Calculated properties

formula	symmetry	functional	result
BaZn2Hf2O7	I4/mmm, No. 139	r2SCAN + spin-orbit coupling	spin splitting ΔE_VB 0.00 meV; valence-band linear Rashba/Dresselhaus spin-splitting coefficient 0.00 eV Å; SOC-induced conduction-band spin splitting 0.00 meV; conduction-band spin-splitting coefficient α 0.00 eV Å
Li5CoF8	Cmmm	r2SCAN + spin-orbit coupling	spin splitting ΔE_VB 0.00 meV; valence-band linear Rashba/Dresselhaus spin-splitting coefficient 0.00 eV Å; SOC-induced conduction-band spin splitting 0.00 meV; conduction-band spin-splitting coefficient α 0.00 eV Å
Ba3Sn4P6	P2_1/m, No. 11	r2SCAN + spin-orbit coupling	spin splitting ΔE_VB 0.00 meV; valence-band linear Rashba/Dresselhaus spin-splitting coefficient 0.00 eV Å; SOC-induced conduction-band spin splitting 0.00 meV; conduction-band spin-splitting coefficient α 0.00 eV Å
SrCa(O2)2	C2/m	r2SCAN + spin-orbit coupling	spin splitting ΔE_VB 0.00 meV; valence-band linear Rashba/Dresselhaus spin-splitting coefficient 0.00 eV Å; SOC-induced conduction-band spin splitting 0.00 meV; conduction-band spin-splitting coefficient α 0.00 eV Å
ScVO4	Cmcm, No. 63	r2SCAN + spin-orbit coupling	spin splitting ΔE_VB 0.00 meV; valence-band linear Rashba/Dresselhaus spin-splitting coefficient 0.00 eV Å; SOC-induced conduction-band spin splitting 0.00 meV; conduction-band spin-splitting coefficient α 0.00 eV Å
WMo2Te2Se4	P3m1, No. 156	r2SCAN + spin-orbit coupling	spin splitting ΔE_VB 190 meV; SOC-induced conduction-band spin splitting 19 meV
C16H32N4O8S2	P-1, No. 2	r2SCAN + spin-orbit coupling	spin splitting ΔE_VB 0.00 meV; valence-band linear Rashba/Dresselhaus spin-splitting coefficient 0.00 eV Å; SOC-induced conduction-band spin splitting 0.00 meV; conduction-band spin-splitting coefficient α 0.00 eV Å
P4O7S	P-1, No. 2	r2SCAN + spin-orbit coupling	spin splitting ΔE_VB 0.00 meV; valence-band linear Rashba/Dresselhaus spin-splitting coefficient 0.00 eV Å; SOC-induced conduction-band spin splitting 0.00 meV; conduction-band spin-splitting coefficient α 0.00 eV Å
BSeCl	C2/m	r2SCAN + spin-orbit coupling	spin splitting ΔE_VB 0.00 meV; valence-band linear Rashba/Dresselhaus spin-splitting coefficient 0.00 eV Å; SOC-induced conduction-band spin splitting 0.00 meV; conduction-band spin-splitting coefficient α 0.00 eV Å
Ca2SiS4	Ama2, No. 40	r2SCAN + spin-orbit coupling	spin splitting ΔE_VB 0.00 meV; SOC-induced conduction-band spin splitting 0.00 meV
RbNiPS4	I4/mcm, No. 140	r2SCAN + spin-orbit coupling	spin splitting ΔE_VB 0.00 meV; valence-band linear Rashba/Dresselhaus spin-splitting coefficient 0.00 eV Å; SOC-induced conduction-band spin splitting 0.00 meV; conduction-band spin-splitting coefficient α 0.00 eV Å
K2NiTe2	Immm	r2SCAN + spin-orbit coupling	spin splitting ΔE_VB 0.00 meV; valence-band linear Rashba/Dresselhaus spin-splitting coefficient 0.00 eV Å; SOC-induced conduction-band spin splitting 0.00 meV; conduction-band spin-splitting coefficient α 0.00 eV Å
LiAcUO5	C2/c, No. 15	r2SCAN + spin-orbit coupling	spin splitting ΔE_VB 0.00 meV; valence-band linear Rashba/Dresselhaus spin-splitting coefficient 0.00 eV Å; SOC-induced conduction-band spin splitting 0.00 meV; conduction-band spin-splitting coefficient α 0.00 eV Å
ordered Sr3As0.5P1.5	P2_1/c, No. 14	r2SCAN + spin-orbit coupling	spin splitting ΔE_VB 0.00 meV; valence-band linear Rashba/Dresselhaus spin-splitting coefficient 0.00 eV Å; SOC-induced conduction-band spin splitting 0.00 meV; conduction-band spin-splitting coefficient α 0.00 eV Å
CuGa6Sb7Te8Cl24	P-1	r2SCAN + spin-orbit coupling	spin splitting ΔE_VB 0.00 meV; valence-band linear Rashba/Dresselhaus spin-splitting coefficient 0.00 eV Å; SOC-induced conduction-band spin splitting 0.00 meV; conduction-band spin-splitting coefficient α 0.00 eV Å
Ba4Zr3TiO12	P4/mmm, No. 123	r2SCAN + spin-orbit coupling	spin splitting ΔE_VB 0.00 meV; valence-band linear Rashba/Dresselhaus spin-splitting coefficient 0.00 eV Å; SOC-induced conduction-band spin splitting 0.00 meV; conduction-band spin-splitting coefficient α 0.00 eV Å
Tl2Cu2ZrSe4	C2/m, No. 12	r2SCAN + spin-orbit coupling	spin splitting ΔE_VB 0.00 meV; valence-band linear Rashba/Dresselhaus spin-splitting coefficient 0.00 eV Å; SOC-induced conduction-band spin splitting 0.00 meV; conduction-band spin-splitting coefficient α 0.00 eV Å
C17H14S	P-1, No. 2	r2SCAN + spin-orbit coupling	spin splitting ΔE_VB 0.00 meV; valence-band linear Rashba/Dresselhaus spin-splitting coefficient 0.00 eV Å; SOC-induced conduction-band spin splitting 0.00 meV; conduction-band spin-splitting coefficient α 0.00 eV Å
La3ScO6	Cmc2_1, No. 36	r2SCAN + spin-orbit coupling	spin splitting ΔE_VB 6 meV; SOC-induced conduction-band spin splitting 0.00 meV
C12H18	P-1, No. 2	r2SCAN + spin-orbit coupling	spin splitting ΔE_VB 0.00 meV; valence-band linear Rashba/Dresselhaus spin-splitting coefficient 0.00 eV Å; SOC-induced conduction-band spin splitting 0.00 meV; conduction-band spin-splitting coefficient α 0.00 eV Å
KTlPb2Cl8	P2/m, No. 10	r2SCAN + spin-orbit coupling	spin splitting ΔE_VB 0.00 meV; valence-band linear Rashba/Dresselhaus spin-splitting coefficient 0.00 eV Å; SOC-induced conduction-band spin splitting 0.00 meV; conduction-band spin-splitting coefficient α 0.00 eV Å
Tl2YP2S7	C2/c	r2SCAN + spin-orbit coupling	spin splitting ΔE_VB 0.00 meV; valence-band linear Rashba/Dresselhaus spin-splitting coefficient 0.00 eV Å; SOC-induced conduction-band spin splitting 0.00 meV; conduction-band spin-splitting coefficient α 0.00 eV Å
Li3Y3ZrO8	C222, No. 21	r2SCAN + spin-orbit coupling	spin splitting ΔE_VB 0.00 meV; SOC-induced conduction-band spin splitting 0.00 meV
NaAs2S3	Cm, No. 8	r2SCAN + spin-orbit coupling	spin splitting ΔE_VB 1 meV; SOC-induced conduction-band spin splitting 5 meV; conduction-band spin-splitting coefficient α 0.15 eV Å
Mg2BeBr6	C2/c, No. 15	r2SCAN + spin-orbit coupling	spin splitting ΔE_VB 0.00 meV; valence-band linear Rashba/Dresselhaus spin-splitting coefficient 0.00 eV Å; SOC-induced conduction-band spin splitting 0.00 meV; conduction-band spin-splitting coefficient α 0.00 eV Å
Ba2SiTe4	P2_1/m, No. 11	r2SCAN + spin-orbit coupling	spin splitting ΔE_VB 0.00 meV; valence-band linear Rashba/Dresselhaus spin-splitting coefficient 0.00 eV Å; SOC-induced conduction-band spin splitting 0.00 meV; conduction-band spin-splitting coefficient α 0.00 eV Å
Ba4(HF2)(PF6)3F4	P-1, No. 2	r2SCAN + spin-orbit coupling	spin splitting ΔE_VB 0.00 meV; valence-band linear Rashba/Dresselhaus spin-splitting coefficient 0.00 eV Å; SOC-induced conduction-band spin splitting 0.00 meV; conduction-band spin-splitting coefficient α 0.00 eV Å
LaAl3O6	C2/c, No. 15	r2SCAN + spin-orbit coupling	spin splitting ΔE_VB 0.00 meV; valence-band linear Rashba/Dresselhaus spin-splitting coefficient 0.00 eV Å; SOC-induced conduction-band spin splitting 0.00 meV; conduction-band spin-splitting coefficient α 0.00 eV Å
RaSrCl4	P4/mmm, No. 123	r2SCAN + spin-orbit coupling	spin splitting ΔE_VB 0.00 meV; valence-band linear Rashba/Dresselhaus spin-splitting coefficient 0.00 eV Å; SOC-induced conduction-band spin splitting 0.00 meV; conduction-band spin-splitting coefficient α 0.00 eV Å
Zn2PdO4	Imma, No. 74	r2SCAN + spin-orbit coupling	spin splitting ΔE_VB 0.00 meV; valence-band linear Rashba/Dresselhaus spin-splitting coefficient 0.00 eV Å; SOC-induced conduction-band spin splitting 0.00 meV; conduction-band spin-splitting coefficient α 0.00 eV Å
Y4PdO7	P-1, No. 2	r2SCAN + spin-orbit coupling	spin splitting ΔE_VB 0.00 meV; valence-band linear Rashba/Dresselhaus spin-splitting coefficient 0.00 eV Å; SOC-induced conduction-band spin splitting 0.00 meV; conduction-band spin-splitting coefficient α 0.00 eV Å
BaCdOSe	P6_3mc, No. 186	r2SCAN + spin-orbit coupling	spin splitting ΔE_VB 0.00 meV; SOC-induced conduction-band spin splitting 0.00 meV; conduction-band spin-splitting coefficient α 0.21 eV Å